1. wurtzite aluminum nitride, Zr-for-Al substitution (Zr_{Al}), charge +1: r2SCAN meta-GGA (remark: such values missed their lab check, which had only other elements) initial-state Al 2p core-level binding-energy shift relative to the perfect crystal, averaged over 3 atoms 3.1 Å from the defect center 0.56 eV, initial-state Al 2p core-level binding-energy shift relative to the perfect crystal, averaged over 7 atoms 3.2 Å from the defect center 0.50 eV, initial-state Al 2p core-level shift ΔEB with respect to the perfect crystal for the atom at 4.9 Å from the defect centre 0.61 eV
2. alpha-Al2O3 in R-3c, Rh on Al's site, charge 0: r2SCAN meta-GGA (remark: such values missed their lab check, which had only other elements) initial-state Al 2p core-level shift ΔEB with respect to the perfect crystal for the atom at 2.6 Å from the defect centre 0.23 eV, initial-state Al 2p core-level binding-energy shift relative to the perfect crystal, averaged over 3 atoms 2.8 Å from the defect center 0.01 eV, initial-state Al 2p core-level binding-energy shift relative to the perfect crystal, averaged over 3 atoms 3.3 Å from the defect center -0.10 eV